Simulation summary

compound, symmetry, case, theory, remark, result
A15 Mo, -, -, HSE06, -, DOS near EF (about ±0.2 eV) 0.391 states/eV per atom
ThIrBi, -, "(110)-oriented film, around 7 angstroms thick, outermost thorium swapped out for lanthanum", mBEEF, -, DOS near EF (about ±0.2 eV) 0.807 states/eV per atom
YCoSb2, #129, "(100) surface, 8.5 Å slab", PBEsol+SOC, -, DOS near EF (about ±0.2 eV) 0.649 states/eV per atom; largest local spin magnetic moment μ_spin 0.692 Bohr magnetons; magnitude of the largest atomic orbital magnetic moment 0.040 Bohr magnetons
Hf3TaS2Se6, #10, "free-standing 2D crystal, 1 monolayer", rev-vdW-DF2, doubtful, DOS near EF (about ±0.2 eV) 0.384 states/eV per atom
SrLaAg2Ge2, #164, "(11-20) surface, 9.1 Å slab", EV93, -, DOS near EF (about ±0.2 eV) 0.675 states/eV per atom
Au2Ag3Zn6, #12, "(100) surface, 6.2 Å slab", r2SCAN, doubtful, DOS near EF (about ±0.2 eV) 0.252 states/eV per atom
Ni2Si, #225, "(111) surface, 15.2 Å slab", PBEsol, -, DOS near EF (about ±0.2 eV) 0.608 states/eV per atom
TaPd, P4/nmm, "(100) surface, 8.2 Å film", r2SCAN+SOC, -, DOS near EF (about ±0.2 eV) 1.085 states/eV per atom